DFT results

With r²SCAN with semicore states, we obtain for a Zn atom (bonded to 4 O at 1.93 to 2.00 Å) in amorphous InGaZnO4 quenched at 3 K/ps (melt-quench model no. 4, without defects) (remark: such values missed their lab check; a learned potential made the glass) a ⁶⁷Zn quadrupole coupling constant (C_Q) of -20.5 MHz.